First-principles data

1. free pair of neutral aluminum and silver atoms, lowest electronic state found, relative to the separated-atom limit: scalar-relativistic ωB97M-V (remark: not checked against measurements) energy relative to the separated atoms at R = 0.5 Å 1157.6 eV, energy relative to the separated atoms at R = 0.6 Å 660.4 eV, energy relative to the separated atoms at R = 0.7 Å 402.9 eV, energy relative to the separated atoms at R = 0.8 Å 256.3 eV, energy relative to the separated atoms at R = 0.9 Å 162.9 eV, energy relative to the separated atoms at R = 1 Å 101.6 eV
2. a-HfO2 with a surface OH coverage of 6.7 per nm², reaction [C2F3O2]* + HfCp(NMe2)3 → NMe2* + [C2F3O2]Hf(C5H5)(NMe2)2* (HfCp(NMe2)3 = (cyclopentadienyl)tris(dimethylamido)hafnium) at a full inhibitor layer of CF3COOH (bound by CF3COOH + OH* → C2O2F3* + H2O; 4.2 per nm²), 1.19 nm² surface unit cell: ωB97M-V//r2SCAN+rVV10 (remark: not checked against measurements; an unconfirmed saddle; one patch of a glass that a learned potential made) transition-state energy referenced to the reactants at infinite separation 0.21 eV, reaction barrier from the adsorbed state 1.00 eV